DFT results

1. Ti2Si3C5 (I-4m2, tetragonal): r2SCAN+rVV10 electron effective mass 0.45 m_e
2. V3Se2 (I4/mmm), on the lattice of Nb3Se2: PBEsol+DMFT largest lasting moment of a d shell in the paramagnet 0.691 μB, largest instantaneous moment of a d shell 2.118 μB, mass enhancement of the quasiparticles 1.628
3. full-Heusler Co2MnGa, +0.8% [110] uniaxial strain: DFT (PBEsol) lowest optical phonon at the zone centre (negative if imaginary) 228.4 cm⁻¹
4. BaAg2ZnSn (Imm2, orthorhombic): PET-OMat-S (machine-learned potential) lowest optical phonon at the zone centre (negative if imaginary) 53.20 cm⁻¹